First-principles data

| Formula | Space group | Case | Method | Remark | Result |
|---|---|---|---|---|---|
| Ba2BiTaO6 | R-3, rhombohedral | substitutional tungsten on the barium site, 1 in 6 | PBEsol | - | calculated gap between filled and empty levels 0.303 eV |
| TaWMo4Al2 | R-3m, rhombohedral | - | r²SCAN+SOC | - | density of states within about 0.4 eV of the Fermi level 0.887 states/eV per atom |
| Sc3Zr | P4/mmm | (110) surface, 11.3 Å film | HSE06 | - | calculated band gap 0.00 eV |
| Pb7SSe2Te4 | P1, triclinic | substitutional arsenic on the tellurium site (site 4 of 4), 1 in 8 | PBEsol | - | lattice constant a 4.387 Å; lattice constant b 9.850 Å; lattice constant c 10.82 Å; mean distance from the doped site to its 6 nearest neighbours 2.980 Å; change in volume per atom -1.877 % |
| YTi2S4I | P4/mmm | (101) surface, 8.3 Å film | r²SCAN | doubtful: the cells may differ in a second way, such as a distortion that only some of them made, so their differences needn't come from the stated change | work function 4.78 eV |
| MgScNi | P-62m, hexagonal | (10-10) facet, 18.2 Å film | HSE06 | - | calculated band gap 0.00 eV |
| In2GaP3 | Cm, monoclinic | neutral gallium vacancy (site 1 of 2), 36-atom cell, from the pure elements | r²SCAN+SOC | doubtful: it includes the strain energy of another functional's geometry | formation energy 4.64 eV |
| PdCuTe4 | P2/m, monoclinic | substitutional selenium on the tellurium site (next to 1 Cu and 2 Pd), 1 in 32 | HSE06 | - | substitution energy 0.12 eV |
| Cd2HgS3 | Cm, monoclinic | substitutional selenium on the sulfur site (site 2 of 6), 1 in 18 | r²SCAN+SOC | doubtful: it includes the strain energy of another functional's geometry | substitution energy 0.12 eV |
| LiNbO3-type ZnGeO3 | R3c, rhombohedral | - | r²SCAN | - | calculated widest gap near the Fermi level 2.455 eV; calculated gap between filled and empty levels 2.455 eV |
| 4H(a)-TaSe2 | - | substitutional ruthenium on the tantalum site (site 1 of 3), 1 in 16 | rVV10 | doubtful: the cells may differ in a second way, such as a distortion that only some of them made, so their differences needn't come from the stated change | density of states within about 0.4 eV of the Fermi level 0.582 states/eV per atom |
| Cr3MnGa2 | P4mm, tetragonal | substitutional aluminum on the gallium site (next to 6 Cr, 4 Ga and 4 Mn), 1 in 8 | PBEsol | - | density of states within about 0.4 eV of the Fermi level 0.782 states/eV per atom |
| HfSn4Se10 | P-3m1 | Te substituting for Se (site 3 of 5), 1 in 30 | r²SCAN+D3(BJ) | - | lattice constant a 3.819 Å; lattice constant c 31.30 Å; mean distance from the doped site to its 3 nearest neighbours 2.883 Å; change in volume per atom 0.956 % |
| TaNiSi | Pnma, orthorhombic | - | r²SCAN | - | volume 13.2 Å³/atom |
| Ta2Te3 | P21/m | - | PET-OMat-S (machine-learned potential) | doubtful: it relaxed to a cell whose proportions differ from the given one's by over 8% | bulk modulus 17 GPa |
| Ba3SrHf2Se8 | Pm, monoclinic | - | HSE06 | - | formation energy -1.92 eV/atom |
| Cu2SeS | P21, monoclinic | - | HSE12s | - | calculated band gap 0.00 eV |
| RbCN5O2 | P1, triclinic | substitutional sodium on the rubidium site, 1 in 4 | r²SCAN | - | calculated widest gap near the Fermi level 3.075 eV; calculated gap between filled and empty levels 3.075 eV |
| Y6Ga2Se9S3 | P1 | - | MACE-MPA-0 (machine-learned potential) | - | shear modulus (Hill average) 23.66 GPa; Young's modulus (Hill average) 61.43 GPa; highest zone-centre vibration of the computed cell 278.7 cm⁻¹; energy of mixing from Y3GaS6 and Y3GaSe6 in the Cmc21 structure -0.731 meV/atom; Poisson's ratio (Hill average) 0.298; longitudinal speed of sound in a polycrystal 4.143 km/s |
| Zn4S3Se | Cm | I substituting for S (site 1 of 6), 1 in 12 | r²SCAN+D3(BJ) | doubtful: it includes the strain energy of another functional's geometry | substitution energy 2.75 eV |
| ZrNbSe3Te | Pm | - | HSE06 | - | density of states within about 0.4 eV of the Fermi level 0.411 states/eV per atom |
| Mg3CdZn2Te6 | P1 | S substituting for Te (site 5 of 6), 1 in 24 | HSE06 | - | substitution energy -0.70 eV |
| half-Heusler TiIrAs | F-43m | (110) surface, 8.3 Å film | r²SCAN+SOC | - | electron affinity 4.21 eV |
| Mg2CdZn2Se5 | Imm2, orthorhombic | - | MACE-MPA-0 (machine-learned potential) | - | formation energy -0.91 eV/atom |